{"formula": "CdBeHg2Te4", "sg": "I-42m", "xc": "r²SCAN", "formation enthalpy [eV per atom]": -0.34}